DFT results

gaseous Ta(NtBu)H⁻, doublet, anion of: (tert-butylimido)hydridotantalum; r2SCAN-D4//ωB97X-D3(BJ); electronic energy of the quartet relative to the doublet 0.18 eV
gaseous Zr(NEt2)2⁻, doublet, anion of: bis(diethylamido)zirconium; B2GP-PLYP-D3(BJ)//ωB97X-D3(BJ) (remark: spin-contaminated); electronic energy of the quartet relative to the doublet 0.43 eV
gaseous PtOBr2⁻, doublet, anion of: dibromooxoplatinum; PBE0-D3(BJ)//ωB97X-D3(BJ); electronic energy of the quartet relative to the doublet 0.12 eV
gaseous NiCl2(SMe2)⁺, doublet, cation of: dichloro(dimethyl sulfide)nickel; PBE0-D3(BJ)//ωB97X-D3(BJ) (remark: a ground state's spin is unsure); electronic energy of the quartet relative to the doublet 0.25 eV
gaseous IrOF⁻, doublet, anion of: fluorooxoiridium; B2GP-PLYP-D3(BJ)//ωB97X-D3(BJ); electronic energy of the quartet relative to the doublet 0.49 eV
gaseous Mo(allyl)(CO)2, name: (allyl)dicarbonylmolybdenum; PBE0-D3(BJ)//ωB97X-D3(BJ) (remark: a ground state's spin is unsure); electronic energy of the quartet relative to the doublet 0.15 eV
gaseous MnBr(CO)3⁻, doublet, anion of: bromotricarbonylmanganese; r2SCAN-D4//ωB97X-D3(BJ); electronic energy of the quartet relative to the doublet 0.60 eV
gaseous FeCpH(CO)2⁻, doublet, anion of: dicarbonyl(cyclopentadienyl)hydridoiron; ωB97M-V//ωB97X-D3(BJ); electronic energy of the quartet relative to the doublet 0.56 eV
gaseous ZrCp(NH2)⁻, doublet, anion of: amido(cyclopentadienyl)zirconium; PBE0-D3(BJ)//ωB97X-D3(BJ) (remark: a ground state's spin is unsure); electronic energy of the quartet relative to the doublet -0.07 eV
gaseous Ni(acac)2⁺, doublet, cation of: bis(acetylacetonato)nickel; PBE0-D3(BJ)//ωB97X-D3(BJ) (remark: a ground state's spin is unsure); electronic energy of the quartet relative to the doublet 0.16 eV
gaseous Rh(Me-amd)⁺, doublet, cation of: (N,N'-dimethylacetamidinato)rhodium; PBE0-D3(BJ)//ωB97X-D3(BJ); electronic energy of the quartet relative to the doublet 0.40 eV
gaseous RuCl3Br⁺, doublet, cation of: bromotrichlororuthenium; ωB97M-V//ωB97X-D3(BJ); electronic energy of the quartet relative to the doublet 0.33 eV
gaseous Ir(iPr-amd)⁻, doublet, rearranged, anion of: (N,N'-diisopropylacetamidinato)iridium; r2SCAN-D4//ωB97X-D3(BJ) (remark: a ground state's spin is unsure); electronic energy of the quartet relative to the doublet -0.01 eV
gaseous Mn(CO)4, name: tetracarbonylmanganese; r2SCAN-D4//ωB97X-D3(BJ) (remark: a ground state's spin is unsure); electronic energy of the quartet relative to the doublet 0.32 eV
gaseous MoOCl(NEtMe)⁻, doublet, anion of: chloro(ethylmethylamido)oxomolybdenum; ωB97M-V//ωB97X-D3(BJ); electronic energy of the quartet relative to the doublet 0.25 eV
gaseous Zr(NEtMe)2⁻, doublet, anion of: bis(ethylmethylamido)zirconium; PBE0-D3(BJ)//ωB97X-D3(BJ); electronic energy of the quartet relative to the doublet 0.35 eV